DFT results

crystal, symmetry, system, method, remark, result
Ni4TiGeO8, F-43m, (100) surface, r²SCAN+U, with the H2O split, adsorption energy of H2O on a metal or metalloid ion -1.85 eV; adsorption energy of CO on a metal or metalloid ion less that of H2O 1.23 eV
MnFe3O5 (130) surface, Cmcm, -, r²SCAN+U, -, adsorption energy of H2O on a metal or metalloid ion -0.96 eV; adsorption energy of CO on a metal or metalloid ion -0.43 eV; adsorption energy of CO on a metal or metalloid ion less that of H2O 0.53 eV